Simulation summary

At the DD-r2SCAN level, Al on Si's site next to a vacancy of Si in diamond cubic Si [Fd-3m] (net spin 2 μB at charge -1 and 1 μB at charge -2) (remark: the spin is unsure; it has rearranged away from the named sites; such values missed their lab check) shows a vertical optical emission energy, conduction band to defect, charge -1 before capture of 0.11 eV, a vertical photoionisation energy for electron release from charge state -2 of 0.30 eV, a vertical emission energy for radiative hole capture at charge state -2 of 0.84 eV and a vertical optical ionization energy, hole to the valence band, initial charge state -1 of 1.04 eV.
At the r2SCAN-D4//ωB97X-D3(BJ) level, the gas-phase dissociative ionization e⁻ + EtCOOH → CH3CH2CO⁺ + OH + 2 e⁻ (parent molecule: propionic acid) shows a 0 K thermochemical limit for the reaction of 11.39 eV.
According to DFT-HSE06, the Y_Al defect in monoclinic Al7 N8 Sc1 [Cm, No. 8] (an ordered alloy, on the 2a site with 4 N neighbours at a mean 1.91 Å) (remark: this charge state isn't settled) has a shortest Y–N separation, defect charge 0 of 2.17 Å and an Y dopant offset from the lattice site at q = 0 of 0.06 Å.
At the ωB97M-V/C-PCM//B3LYP-D4 level, Si–C bond hydrolysis of the low-k SiCOH model cluster Si(OSiH3)(OH)2-CH3 in liquid water (3 further explicit waters, in pure water, an alternative to the lowest path found, direct path with no adduct) (remark: this method missed its lab check) shows an activation free energy at 25 °C (largest rise from the reactants or any earlier minimum) of 208.8 kJ mol⁻¹.
At the r2SCAN + transition-state theory level, amorphous indium gallium zinc oxide (In:Ga:Zn = 1:1:2 in atomic ratio) with interstitial hydrogen (162-atom sample no. 7) (remark: a learned potential made the glass; the activation energy is too high, to judge by measurements; corrected for the glass's own relaxation) shows an activation energy for defect diffusion (charge +1, 100–400 °C) of 1.25 eV and a log₁₀(D₀ / cm² s⁻¹) for charge state +1, 100–400 °C of -0.9.
At the r2SCAN+rVV10 level, Mn in place of Ti paired with a vacancy of O at the 180° domain wall on (100) in tetragonal PbTiO3 (with a and b clamped to SrTiO3, charge 0, defect at (0.5, 0.5, 0.5) and (0.5, 0.5, 0) of the non-polar parent's cell, one defect per 65 Å² of wall) (remark: not checked against measurements; the defect partly reverses its neighbours) shows an unsigned energy difference of the defect between the two domains of 0.280 eV.
At the DFT-HSE06 level, the As_Se defect in cristobalite-like germanium(IV) selenide [I-42d, No. 122] shows a shortest As–Ge separation, defect charge +1 of 2.49 Å, an As dopant offset from the lattice site at q = +1 of 0.74 Å, a shortest As–Ge separation, defect charge 0 of 2.43 Å, an As dopant offset from the lattice site at q = 0 of 0.24 Å, a shortest As–Ge separation, defect charge -1 of 2.34 Å and an As dopant offset from the lattice site at q = -1 of 0.20 Å.
According to HSE06 + Boltzmann transport with a constant mean free path, CuAu-type NbIr (r2SCAN structure) (remark: the same calculation in r2SCAN missed its lab check; the lattice has imaginary phonons at 295 K in one or more functionals) has an ordinary R_H at 295 K (H ∥ a, low-field limit, negative if electron-like) of 0.929 ×10⁻¹⁰ m³/C, an ordinary weak-field Hall coefficient at 295 K with the field along the c axis (negative for electron-like carriers) of 0.309 ×10⁻¹⁰ m³/C and an ordinary Hall effect (OHE) coefficient averaged over orientations at 295 K (weak field, negative for electrons) of 0.722 ×10⁻¹⁰ m³/C.
At the TASK on r2SCAN geometries level, SiGe (F-43m) with B on 1.56% of the Si sites (3.7×10²⁰ cm⁻³) (ordered alloy, periodic array of neutral dopants, at the undoped r2SCAN lattice, no spin-orbit coupling) (remark: not checked against measurements) shows a valence band maximum minus Fermi energy for the pristine crystal with an equal number of holes in the rigid-band picture of 0.213 eV and a N(E_F) of the undoped host with rigid bands at the same hole concentration of 2.7e+21 per eV per cm³.
According to r2SCAN+rVV10, a cluster of 6 Ti atoms on a MoS2 monolayer (unreacted with the surface) (remark: this method missed its lab check; rests on an intact structure that is metastable against reacting with the surface) has an energy of the heaped or upright form less the flat-lying form of 0.16 eV.
According to LAK on r2SCAN geometries, an O atom (bonded to 3 In at 2.10 to 2.14 Å) in In2O3 in the amorphous phase (defect-free, quenched sample 2) (remark: such values missed their lab check; a learned potential made the glass) has a C_Q (e²qQ/h) of ¹⁷O of 4.62 MHz.
At the PBE0-D3(BJ)//ωB97X-D3(BJ) level, gaseous [Al(NMe2)3]2 (name: tris(dimethylamido)aluminium dimer) (remark: not checked against measurements) shows an adiabatic IP (cation undergoes rearrangement) of 6.53 eV.
At the r2SCAN+rVV10//rev-vdW-DF2 level, the dissociation of adsorbed SiBrCl into adsorbed SiCl and Br on Si/Ti-terminated C54 TiSi2(131) (a < b < c setting) (remark: not checked against measurements) shows a reaction energy for separately adsorbed reactants and products of -0.16 eV.
At the HSE06 (partly with r2SCAN force constants) + T-matrix and Boltzmann transport level, the Rh_Si defect in 3C-carborundum (charge +1, no free-carrier scattering, 1e20 defects/cm³) (remark: the same calculation in r2SCAN missed its lab check on dopants that give free carriers; the defect's scattering is probably a little low; may not be converged in the phonon mesh; from a small supercell, whose images affect the defect strongly) shows a phonon heat conductivity at a temperature of 200 K of 296 W/(m K), a phonon heat conductivity at a temperature of 400 K of 178 W/(m K) and a phonon heat conductivity at a temperature of 600 K of 129 W/(m K).
At the LAK on r2SCAN geometries level, an O atom (neighbours Ga at 1.86 Å (which has 4 O), In at 2.13 Å (4 O), In at 2.14 Å (5 O); 2.62 Å from the defect) at an O vacancy (charge +1; the missing O was bonded to 2 In, 1 Ga and 1 Zn; nearest metals Ga at 1.9 Å, Zn at 2.0 Å, In at 2.2 Å, In at 2.3 Å and In at 3.7 Å) in amorphous InGaZnO4 quenched at 270 K/ps (remark: not checked against measurements; a learned potential made the glass; it may ionize in a larger cell; this form is never the stable one in HSE06) shows an A_iso(¹⁷O) of -123 MHz, a smallest-magnitude ¹⁷O A-tensor principal component of -118 MHz, a ¹⁷O hyperfine coupling A_yy (intermediate-magnitude principal value) of -119 MHz and a principal ¹⁷O hyperfine coupling constant of largest magnitude of -133 MHz.
At the ωB97M-V/SMD//B3LYP-D4 with no outer waters level, [Zr(OH)4(H2O)2] in aqueous solution (distorted octahedral, singlet) shows a minimum zirconium–hydroxide Wiberg bond index of 0.70, a largest Zr–O(hydroxo) Wiberg bond index of 0.83, a smallest WBI between Zr and a coordinated water molecule of 0.25 and a highest Wiberg bond index (WBI) between Zr and a coordinated water molecule of 0.27.
According to ωB97M-V/C-PCM//B3LYP-D4, the aqueous cleavage of the Sn-O bond of Sn(OH)3-OIn(OH)2(H2O) (a cluster model of an oxide of In, Ga, Zn or Sn, such as IGZO or ITO) by F⁻ (3 further explicit waters, etchant at 1 mol/L, a path on which the metal first binds the new group) (remark: this method missed its lab check; the change with temperature is unreliable; the metal has fewer neighbors than in many solids, so may react far more easily than its film; the metal may hold too few waters; ωB97M-V's barriers on metals are below measured ones; forms with a further bridge, which can be much lower, were left out) has a log10 of the Eyring rate constant per bond (s⁻¹) at 80 °C and 1 M etchant of 5.9.
At the DFT-r2SCAN level, diamond-structure Si (Fd-3m) in which Bi replaces 0.463% of the atoms (N_Bi = 2.3×10²⁰ cm⁻³) (periodic array of neutral dopants, at the undoped r2SCAN lattice, no spin-orbit coupling) (remark: not checked against measurements) shows a number of conduction-band electrons per donor of 1.
According to RPBE on rescaled rev-vdW-DF2 geometries, subsurface N interstitial in Ru(10-10) (1.4 N atoms/nm², most stable site 2.15 to 4.3 Å deep) (remark: the same calculation in rev-vdW-DF2 missed its lab check on pure metals) has an E_abs(N) vs. NH3(g) − 3/2 H2(g) (exothermic if < 0) of 3.09 eV and a relative energy (on-surface nitrogen taken as zero) of 2.63 eV.
According to DFT-r2SCAN, the (31-42) twin boundary in WC-type WC has a shortest carbon-carbon distance of 1.49 Å, a nearest-neighbor C-W distance (shortest) of 2.06 Å and a shortest tungsten-tungsten distance of 2.47 Å.
At the DFT-HSE06 level, an O atom (bonded to 3 Zn at 1.95 to 2.13 Å and 1 In at 2.18 Å; 5.5 Å into the amorphous InGaZn4O7 from the interface) in a stack of amorphous HfO2 on amorphous InGaZn4O7 (remark: one small model of the interface) shows an oxygen partial atomic charge (IAO scheme, ground state) of -1.23 e.
According to HSE06 on r2SCAN+rVV10 geometries, a Pbcn HfO2 (001) slab in vacuum (6 cation layers) (indexed on a 4.9 × 5.7 × 5.2 Å cell, with 2 H2O taken up on each face per 28 Å² cell) (remark: not checked against measurements; sensitive to the arrangement of H) has an absolute electrostatic potential energy difference between the vacuum regions on either side of the slab of 0.00 eV and an ionization potential change ΔI compared with the bare slab (bulk valence band top to vacuum level, both faces averaged) of -0.52 eV.
At the DFT-PBEsol level, an ordered substitutional alloy with Ga occupying 1/2 of the Al sites in aluminium nitride (AlN) [P63mc, No. 186] (wurtzite structure, neutral AlGaN2 cell of symmetry P3m1, Ga fills whole (0001) planes, in tension along [0001], other stresses relaxed) (remark: not checked against measurements; earlier instabilities weren't tested) shows an ideal tensile strength σ_ideal at the first Cauchy stress maximum of 37.0 GPa, an ε_eng at peak tensile stress of 15 % and a relative change in theoretical tensile strength σ_th vs. the pure host of -9.9 %.
According to r2SCAN+rVV10, hydroxylated anatase TiO2 (001) (4.7 terminal OH nm⁻²) loaded with 0.8 HF nm⁻² (1.28 nm² cell) (remark: a rebuilt layer, which a real surface needn't reach) has a Q_Bader (mean) of added F bound to 1 Ti of -0.68 e and an average F-Ti distance for added F with 1 bonded Ti neighbors of 1.817 Å.
According to rev-vdW-DF2//r2SCAN+rVV10, the reaction HfCp(OMe)3 → HfC8H14O3(H)* (in which the surface's O-H bond parts, with what it took from the surface in brackets; HfCp(OMe)3 = (cyclopentadienyl)trimethoxohafnium) on a-Ta2O5 (4.7 OH/nm²) (1.27 nm² cell) (remark: not checked against measurements; one patch of a glass that a learned potential made; the slab has a lower form) has a reaction energy before product desorption, relative to the separated reactants of -2.00 eV.
At the PBE0-D3(BJ)//ωB97X-D3(BJ) level, the gas-phase dissociative ionization e⁻ + NHMe → NMe⁺ (rearranged) + H + 2 e⁻ (parent molecule: methylaminyl radical) (remark: not checked against measurements) shows a 0 K thermochemical limit for the reaction of 11.15 eV.
At the HSE06 on r2SCAN geometries level, an O atom (bonded to 1 Ga and 2 Zn; to 2 Ga and 2 Zn without the defect; 2.70 Å from the defect) at an O vacancy holding two H (charge 0; as two H on metals; the missing O was bonded to 2 Ga and 1 Zn; nearest metals Ga at 1.8 Å, Zn at 2.0 Å, Zn at 2.5 Å, Zn at 2.6 Å and Zn at 3.5 Å) in amorphous ternary oxide containing gallium and zinc in a mole ratio of 1 to 2 (remark: such values missed their lab check; a learned potential made the glass; includes a lasting rearrangement of the glass; the sign means little, as η is near 1) shows a C_Q (e²qQ/h) of ¹⁷O of 4.45 MHz.
According to rev-vdW-DF2, CCCC(ads) → 2 C2(ads) on RuAl(100) with Al termination (remark: not checked against measurements) has a reaction energy for separately adsorbed reactants and products of 0.07 eV.
According to binary-encounter-Bethe (BEB) theory on Hartree-Fock orbitals with an ωB97M-V threshold, gaseous Rh(acac)(chd) (name: (acetylacetonato)(1,3-cyclohexadiene)rhodium) (remark: not checked against measurements; Hartree-Fock's electronic state may differ from DFT's) has an electron-impact TICS at 50 eV of 30.9 Å², an electron-impact TICS at 70 eV of 33.2 Å², an electron-impact TICS at 100 eV of 32.9 Å², an electron-impact TICS at 200 eV of 26.7 Å², an electron-impact TICS at 500 eV of 16.0 Å² and an electron-impact TICS at 1000 eV of 9.78 Å².
At the r2SCAN + a Boltzmann size-effect model level, cubic Ga3 Lu1 [Pm-3m, No. 221] ((001) top surface, current along [100], single crystal with fully diffuse surfaces) (remark: not checked against measurements; its bulk resistivity comes from a calculation that missed its lab check) shows an electrical resistivity at T = 295 K for a square cross-section interconnect line with 5 nm width of 31.5 micro-ohm cm, an electrical resistivity at T = 295 K for a square cross-section interconnect line with 10 nm width of 21.9 micro-ohm cm and an electrical resistivity at T = 295 K for a square cross-section interconnect line with 20 nm width of 17.0 micro-ohm cm.
At the transition-state theory on r2SCAN+rVV10 level, H2 adsorbed on amorphous Si3N4 with 4.3 NH2 and 4.3 NH per nm², carrying the product of N-H* + Mo(NMe2)4 → N-Mo(NMe2)3* + HNMe2 (1.16 nm² cell, gas at 10 Pa) (remark: not checked against measurements; one patch of a glass that a learned potential made; the reference surface relaxed to a lower form; the slab has a lower form) shows a log10 of the equilibrium fractional coverage by the intact molecule at 250 °C, ignoring reactions of -10.3.
At the a collision-limit estimate on ωB97M-V//PBE0-D3(BJ) level, the gas-phase reaction AsMe2(CF3) → AsMe2 + CF3 (remark: not checked against measurements) shows an upper-limit estimate of log10(k_∞ / s⁻¹) at T = 200 °C of -12.3, an upper-limit estimate of log10(k_∞ / s⁻¹) at T = 300 °C of -6.9 and an upper-limit estimate of log10(k_∞ / s⁻¹) at T = 400 °C of -3.0.